First-principles data

| compound | space group | system | functional | remark | result |
|---|---|---|---|---|---|
| amorphous In-Ga-O with In:Ga = 1:1 | - | O atom (bonded to 2 In and 2 Ga; 2.81 Å from the defect) at interstitial H (charge -1; as H on metal; nearest metals Ga at 1.5 Å, Ga at 1.7 Å, Ga at 2.9 Å, In at 3.0 Å and In at 3.3 Å) | HSE06 on r2SCAN geometries | such values missed their lab check; a learned potential made the glass; usually not the lowest form at this charge | ¹⁷O QCC (C_Q) 2.69 MHz |
| tetragonal niobium arsenide | I41md | free-standing 1.81 nm thick (112) film, 16 atomic layers, unlike faces with the top one Nb-terminated | DFT-r2SCAN | this method missed its lab check on elements' work functions; magnetic here, unlike the bulk, perhaps spuriously; the density wasn't fully converged | work function Φ averaged over both faces 4.14 eV |